With GGA-PBEsol, we obtain for zinc substituting for indium (site 1 of 2) in hexagonal In2AlAs3 (P6_3mc, No. 186) (1 in 16) a substitutional energy of 0.39 eV. Calculations on Li substituting for Sn in IrSn2 (Fm-3m) (1 in 16) with GGA-PBEsol yield a substitutional energy of 0.22 eV. Calculations on titanium substituting for hafnium (site 2 of 3) in orthorhombic Hf3TaN4 (Pmm2, No. 25) (1 in 12) with PET-OMat-S (machine-learned potential) yield a substitutional energy of 0.19 eV. With vdW-DF-cx, we obtain for manganese substituting for titanium (site 5 of 5) in orthorhombic Ti7VSi8 (Pmmm, No. 47) (1 in 14) (remark: doubtful: it includes the strain energy of another functional's geometry) a substitutional energy of 0.96 eV. Calculations on iodine substituting for selenium in trigonal ordered W0.5Mo0.5S1.5Se0.5 (P-3m1, No. 164) (1 in 6) with r2SCAN+D3(BJ)-ATM yield a substitutional energy of 1.84 eV. With HSE06 hybrid DFT, we obtain for beryllium substituting for germanium in tetragonal Hf2Ge (I4/mcm, No. 140) (1 in 8) a substitutional energy of 1.89 eV. Calculations on Hf substituting for Nb in NbRuCu (I4mm) (1 in 9) with r2SCAN+SOC yield a substitutional energy of -0.77 eV. With optB88-vdW, we obtain for germanium substituting for gold in L12 AuCu3 (Pm-3m, No. 221) (1 in 8) (remark: doubtful: it includes the strain energy of another functional's geometry) a substitutional energy of 0.69 eV. Calculations on sodium substituting for platinum in half-Heusler TiPtGe (F-43m, No. 216) (1 in 8) with MS0 (remark: doubtful: it includes the strain energy of another functional's geometry) yield a substitutional energy of 7.18 eV. Calculations on molybdenum substituting for silicon in eulytite (Bi4Si3O12) (1 in 6) with DFT-LDA (remark: doubtful: it includes the strain energy of another functional's geometry) yield a substitutional energy of 5.01 eV. With PET-OMat-S (machine-learned potential), we obtain for nitrogen substituting for boron in hexagonal MnB2 (P6/mmm, No. 191) (1 in 16) a substitutional energy of 1.98 eV. With rVV10, we obtain for tellurium substituting for selenium (next to 3 W) in rhombohedral TaWS2Se2 (R3m, No. 160) (1 in 8) a substitutional energy of 0.79 eV. Calculations on antimony substituting for tellurium in orthorhombic YAsTe (Pnma, No. 62) (1 in 8) with HSE06 hybrid DFT (remark: doubtful: it includes the strain energy of another functional's geometry) yield a substitutional energy of 1.79 eV. Calculations on bismuth substituting for tin in cubic Au4Sn3 (I-43d, No. 220) (1 in 12) with SevenNet-0 (machine-learned potential) yield a substitutional energy of -0.18 eV. Calculations on gallium substituting for tin (site 3 of 4) in tetragonal MgLa2Sn9 (P4/mmm, No. 123) (1 in 18) with r2SCAN+D3(BJ) (remark: doubtful: it includes the strain energy of another functional's geometry) yield a substitutional energy of 0.20 eV. With HSE06 hybrid DFT, we obtain for hafnium substituting for lanthanum in hexagonal LaAg2Al3 (P6/mmm, No. 191) (1 in 9) (remark: doubtful) a substitutional energy of 2.50 eV. Calculations on silver substituting for tungsten in omega-WB2 (1 in 16) with HSE06 hybrid DFT yield a substitutional energy of 3.88 eV. Calculations on Na substituting for Ca in Ca2PdZn4Si3 (P-4m2) (1 in 8) with GGA-PBEsol yield a substitutional energy of 1.73 eV. With DFT-LDA, we obtain for antimony substituting for silicon in tetragonal SrCu2SiS4 (I-42m, No. 121) (1 in 4) (remark: doubtful: it includes the strain energy of another functional's geometry) a substitutional energy of 3.11 eV. With r2SCAN meta-GGA, we obtain for tin substituting for indium (next to 1 As and 5 Sb) in monoclinic In7As3Sb4 (C2/m, No. 12) (1 in 21) a substitutional energy of 0.16 eV. With rVV10, we obtain for manganese substituting for tin in tetragonal SnO (1 in 16) a substitutional energy of 0.76 eV. With MACE-MPA-0 (machine-learned potential), we obtain for Te substituting for S (site 3 of 3) in Cu2SiS3 (Fdd2) (1 in 12) a substitutional energy of 1.04 eV. With GGA-PBEsol, we obtain for P substituting for Ti in ilmenite NiTiO3 (R-3) (1 in 8) (remark: not the ground state) a substitutional energy of 4.07 eV. Calculations on antimony substituting for tellurium in tetragonal AgCd2AlTe4 (I-42m, No. 121) (1 in 16) with GGA-PBEsol yield a substitutional energy of 1.41 eV. Calculations on copper substituting for hafnium in cubic Hf3N4 (1 in 12) with mBEEF (remark: doubtful: it includes the strain energy of another functional's geometry) yield a substitutional energy of 7.66 eV. Calculations on iodine substituting for selenium (next to 2 Ca and 4 La) in orthorhombic CaLa3Se4 (Cmmm, No. 65) (1 in 16) with GGA-PBEsol yield a substitutional energy of 1.65 eV. Calculations on niobium substituting for tantalum in orthorhombic TaWS4 (Pmmn, No. 59) (1 in 4) with DFT-LDA (remark: doubtful: it includes the strain energy of another functional's geometry) yield a substitutional energy of -0.06 eV. With SevenNet-l3i5 (machine-learned potential), we obtain for lead substituting for gallium in hexagonal Nb3GaC2 (P6_3/mmc, No. 194) (1 in 8) a substitutional energy of 0.91 eV. With GGA-PBEsol, we obtain for As substituting for Te (site 1 of 2) in LaYCu2O2Te2 (P4mm) (1 in 8) a substitutional energy of 0.42 eV. With HSE06 hybrid DFT, we obtain for germanium substituting for gallium (site 1 of 3) in orthorhombic Sr2Ir3AuGa4 (C222, No. 21) (1 in 12) (remark: doubtful: it includes the strain energy of another functional's geometry) a substitutional energy of 0.04 eV. Calculations on boron substituting for nitrogen in hexagonal Zr5Ge3N (P6_3/mcm, No. 193) (1 in 4) with PET-OMat-S (machine-learned potential) yield a substitutional energy of 2.26 eV. With DFT-LDA, we obtain for aluminum substituting for zinc in tetragonal ordered Cd0.25Hg0.25Zn0.5S (P-42m, No. 111) (1 in 8) a substitutional energy of 0.07 eV.